DFT results

compound, space group, theory, bulk modulus B0 [GPa]
KSr2Ni2O6, I4/mmm, r2SCAN+U, 87
Li4Ni3Pd3Nb2O16, P1, r2SCAN+U, 138
Al3CrO6, P321, r2SCAN+U, 245
NaLaRu4As4, P4mm, r²SCAN, 138
EuCo2C2, I4/mmm, r²SCAN, 157
Ru3Ir, P63/mmc, r²SCAN, 350
Li2C2O4·8H2O, P-1, r2SCAN+rVV10, 28
TlFeO3, R3m, r²SCAN, 169